Calculations on KBeH3 (space group R3m, no. 160) with r²SCAN yield a theoretical band gap of 3.70 eV.